{"formula": "In3Ga3As2Sb4", "sg": "P3m1, trigonal", "case": "neutral V_Ga defect (site 3 of 3), 36 atoms per supercell", "xc": "r²SCAN+D4", "remark": "doubtful", "net spin magnetisation per cell [μB]": 0.410, "largest local magnetic moment (spin contribution) [μB]": 0.063}
{"formula": "CrIn2SbO8", "sg": "Cmmm, orthorhombic", "case": "F_O defect (next to 1 Cr), sublattice concentration 1/16", "xc": "r2SCAN", "net spin magnetisation per cell [μB]": 3, "largest local magnetic moment (spin contribution) [μB]": 1.650}
{"formula": "TeO3", "sg": "R-3c, rhombohedral", "case": "B_Te defect, sublattice concentration 1/8", "xc": "PBEsol", "net spin magnetisation per cell [μB]": 1, "largest local magnetic moment (spin contribution) [μB]": 0.328}
{"formula": "LiLa2FeO6", "sg": "R-3", "case": "Ba substituting for La, 1 in 8", "xc": "PBEsol", "remark": "not the ground state", "net spin magnetisation per cell [μB]": 13, "largest local magnetic moment (spin contribution) [μB]": 2.209}
{"formula": "mazorite (Ba3P2O8)", "case": "Sc_Ba defect (6-fold site), Sc doping level: 8.33%", "xc": "r²SCAN+D3(BJ)-ATM", "net spin magnetisation per cell [μB]": 1}
{"formula": "fergusonite LaNbO4", "sg": "C2/c, monoclinic", "case": "vanadium atom occupying a La lattice site, sublattice concentration 1/4", "xc": "LDA", "net spin magnetisation per cell [μB]": 2, "largest local magnetic moment (spin contribution) [μB]": 1.785}
{"formula": "Pb4SSe2Te", "sg": "Cmmm, orthorhombic", "case": "neutral Pb_Te defect, 32 atoms per supercell", "xc": "PBEsol", "net spin magnetisation per cell [μB]": 0.096, "largest local magnetic moment (spin contribution) [μB]": 0.022}
{"formula": "InN", "sg": "F-43m, cubic", "case": "Cl_N defect, sublattice concentration 1/16", "xc": "r²SCAN+D3(BJ)-ATM", "remark": "doubtful: the moment doesn't fit the electron count, so bands are partly filled on this k-mesh", "net spin magnetisation per cell [μB]": 0.561, "largest local magnetic moment (spin contribution) [μB]": 0.021}
{"formula": "K3TaNb2O9", "sg": "Pm, monoclinic", "case": "neutral V_Nb defect (site 1 of 2), 30 atoms per supercell", "xc": "r2SCAN", "remark": "doubtful: the moment doesn't fit the electron count, so bands are partly filled on this k-mesh", "net spin magnetisation per cell [μB]": 4.875, "largest local magnetic moment (spin contribution) [μB]": 1.003}
{"formula": "U3Pd3Sb4", "sg": "I-43d, cubic", "case": "Sn_Sb defect, sublattice concentration 1/16", "xc": "LDA", "net spin magnetisation per cell [μB]": 23, "largest local magnetic moment (spin contribution) [μB]": 1.889}
{"formula": "LiTl2FeF6", "sg": "Fm-3m, cubic", "case": "neutral F_i defect, 30 atoms per supercell", "xc": "PBEsol+U", "net spin magnetisation per cell [μB]": 14, "largest local magnetic moment (spin contribution) [μB]": 4.233}
{"formula": "K2NaFeO3", "sg": "Cmme, orthorhombic", "case": "F_O defect (next to 1 Fe), sublattice concentration 1/12", "xc": "r²SCAN+rVV10", "net spin magnetisation per cell [μB]": 1, "largest local magnetic moment (spin contribution) [μB]": 3.671}
{"formula": "β-InSe", "sg": "P63/mmc", "case": "Co substituting for Se, 25% Co", "xc": "LDA", "remark": "doubtful", "net spin magnetisation per cell [μB]": 0.172, "largest local magnetic moment (spin contribution) [μB]": 0.184}
{"formula": "Sc4InAlN6", "sg": "Pmm2, orthorhombic", "case": "C_N defect (site 1 of 6), sublattice concentration 1/24", "xc": "LDA", "remark": "doubtful: the moment doesn't fit the electron count, so bands are partly filled on this k-mesh", "net spin magnetisation per cell [μB]": 0.654, "largest local magnetic moment (spin contribution) [μB]": 0.265}
{"formula": "Cd4HgZn3Se8", "sg": "P3m1", "case": "neutral Cd vacancy (site 4 of 4), 48-atom cell", "xc": "PBEsol", "remark": "doubtful", "net spin magnetisation per cell [μB]": 0.214, "largest local magnetic moment (spin contribution) [μB]": 0.035}
{"formula": "CuAlTe2", "case": "neutral Cu vacancy in a sheet, 36-atom cell", "xc": "r2SCAN", "remark": "doubtful", "net spin magnetisation per cell [μB]": 1}
{"formula": "Na3TlI4", "sg": "Cmmm, orthorhombic", "case": "Te_I defect (next to 5 Na and 1 Tl), Te doping level: 6.25%", "xc": "r2SCAN", "net spin magnetisation per cell [μB]": 0.996, "largest local magnetic moment (spin contribution) [μB]": 0.313}
{"formula": "Bi2O2Se", "sg": "I4/mmm, tetragonal", "case": "Cd_Bi defect, sublattice concentration 1/10", "xc": "PBEsol", "remark": "doubtful", "net spin magnetisation per cell [μB]": 0.997}
{"formula": "Mg3Zn5S5Se3", "sg": "Pm, monoclinic", "case": "As_Se defect (site 3 of 3), sublattice concentration 1/6", "xc": "PBEsol", "remark": "doubtful: the moment doesn't fit the electron count, so bands are partly filled on this k-mesh", "net spin magnetisation per cell [μB]": 0.556, "largest local magnetic moment (spin contribution) [μB]": 0.154}
{"formula": "wurtzite ZnTe", "sg": "P63mc", "case": "Fe substituting for Zn, 1 in 18", "xc": "DSH", "net spin magnetisation per cell [μB]": 4, "largest local magnetic moment (spin contribution) [μB]": 3.715}
{"formula": "D03 Fe3Ga", "sg": "Fm-3m", "case": "Hg substituting for Ga, 12.5% Hg", "xc": "v2-sregTM", "net spin magnetisation per cell [μB]": 51.52, "largest local magnetic moment (spin contribution) [μB]": 2.381}
{"formula": "Ba2La2NiTe2O12", "sg": "R-3, rhombohedral", "case": "neutral V_Ba defect, 38 atoms per supercell", "xc": "r²SCAN+rVV10", "net spin magnetisation per cell [μB]": 6, "largest local magnetic moment (spin contribution) [μB]": 1.914}
{"formula": "Sr2SnO4", "sg": "P42/ncm, tetragonal", "case": "P_Sn defect, sublattice concentration 1/4", "xc": "DD-r²SCANH", "remark": "doubtful", "net spin magnetisation per cell [μB]": 0.500, "largest local magnetic moment (spin contribution) [μB]": 0.116}
{"formula": "Cs2SiH6", "sg": "Fm-3m", "case": "Ga substituting for Si, 1 in 8", "xc": "r2SCAN", "net spin magnetisation per cell [μB]": 1, "largest local magnetic moment (spin contribution) [μB]": 0.115}